Q: What does r2SCAN+rVV10 give for t-phase ZrO$_{2}$ (space group P42/nmc) with 25 cation% Ge (zero stress, one Zr$_{24}$Ge$_{8}$O$_{64}$ special quasirandom structure (SQS)) (remark: not checked against measurements; the tetragonal cell is distorted, and is tetragonal only on average)?
A: The Hill average of the bulk modulus, K$_{H}$ is 160 GPa and the Hill-averaged shear modulus is 48 GPa.

Task: estimate the r2SCAN+rVV10 result for Pca2₁ ZrO$_{2}$ with 9.38% Mn on cation sites, compensated by vacancies on 4.69% of O sites (zero stress, one Zr$_{29}$Mn$_{3}$O$_{61}$ special quasirandom structure (SQS)) (remark: not checked against measurements; a more distorted form of the stress-free polar phase is lower).
Answer: Hill average of the bulk modulus, K$_{H}$ 186 GPa and Hill-averaged shear modulus 84 GPa

Q: What does DFT (PBEsol) give for ferroelectric orthorhombic (Pca2_1) ZrO$_{2}$ with 4.69% uncompensated oxygen vacancies (per O site) (fully relaxed Zr$_{32}$O$_{61}$ supercell) (remark: not checked against measurements)?
A: The Hill average of the bulk modulus, K$_{H}$ is 192 GPa and the Hill-averaged shear modulus is 99 GPa.

Task: estimate the hybrid DFT (HSE06) result for polar Pca21 HfO$_{2}$ containing 12.5 Al atoms per 100 cation sites and 3.12 compensating vacancies per 100 O sites (dopants successively filling adjacent cation sheets normal to [001]) (fully relaxed Hf$_{28}$Al$_{4}$O$_{62}$ supercell) (remark: not checked against measurements; uncertain, as one strain is very soft).
Answer: Hill average of the bulk modulus, K$_{H}$ 158 GPa and Hill-averaged shear modulus 66 GPa

Q: What does r2SCAN+rVV10 give for Pca2₁ HfO$_{2}$ with 6.25% Pr on cation sites, compensated by vacancies on 1.56% of O sites (zero stress, one Hf$_{30}$Pr$_{2}$O$_{63}$ special quasirandom structure (SQS)) (remark: not checked against measurements)?
A: The Hill average of the bulk modulus, K$_{H}$ is 211 GPa and the Hill-averaged shear modulus is 108 GPa.

Q: What does hybrid DFT (HSE06) give for Pca2₁ HfO$_{2}$ with 9.38% Be on cation sites, compensated by vacancies on 4.69% of O sites (zero stress, one Hf$_{29}$Be$_{3}$O$_{61}$ special quasirandom structure (SQS)) (remark: not checked against measurements; the polar phase is strongly distorted; a more distorted form of the stress-free polar phase is lower)?
A: The Hill average of the bulk modulus, K$_{H}$ is 183 GPa and the Hill-averaged shear modulus is 85 GPa.

Q: What does r2SCAN+rVV10 give for tetragonal (P42/nmc) HfO2 with Er on 6.25% of the cation sites and compensating vacancies on 1.56% of the O sites (stress-free, one quasi-random Hf30Er2O63 cell) (remark: not checked against measurements)?
A: The Hill average of the bulk modulus, K$_{H}$ is 204 GPa and the Hill-averaged shear modulus is 65 GPa.

Q: What does r2SCAN+rVV10 give for Sc-doped, O-deficient tetragonal HfO$_{2}$ (P42/nmc) with Sc on 12.5% of cation sites and compensating vacancies on 3.12% of O sites (zero stress, one Hf$_{28}$Sc$_{4}$O$_{62}$ special quasirandom structure (SQS)) (remark: not checked against measurements; the tetragonal cell is distorted, and is tetragonal only on average)?
A: The Hill average of the bulk modulus, K$_{H}$ is 180 GPa and the Hill-averaged shear modulus is 71 GPa.